RaCu4Se3 (Cmcm) | DFT-r2SCAN | shear modulus 13 GPa | Young's modulus 35 GPa
Sr21Sm2O24 (P2/m) | DFT-r2SCAN | shear modulus 57 GPa | Young's modulus 142 GPa
LiAl5As4Se2 (Pmc2_1) | r2SCAN+rVV10 | shear modulus 31 GPa | Young's modulus 79 GPa
YHf2 (P6/mmm) | DFT-r2SCAN | shear modulus 55 GPa | Young's modulus 134 GPa
MgGa2Te4 (I-4) | r2SCAN+rVV10 | shear modulus 17 GPa | Young's modulus 44 GPa
ZnAl2Te2Se2 (C2) | r2SCAN+rVV10 | shear modulus 25 GPa | Young's modulus 62 GPa
Mg2Pd2Al (I4/mmm) | DFT-r2SCAN | shear modulus 38 GPa | Young's modulus 98 GPa
K2PbHgTe4 (I-42m) | r2SCAN+rVV10 | shear modulus 11 GPa | Young's modulus 28 GPa
NaCuS (P6_3/mmc) | DFT-r2SCAN | shear modulus 29 GPa | Young's modulus 73 GPa
Ti14Sn4TaMoO40 (P-1) | DFT-r2SCAN | shear modulus 100 GPa | Young's modulus 257 GPa
RhVO4 (Cmcm) | r2SCAN+U | shear modulus 56 GPa | Young's modulus 142 GPa
SnCl4 (P21/c) | r2SCAN+rVV10 | shear modulus 5 GPa | Young's modulus 14 GPa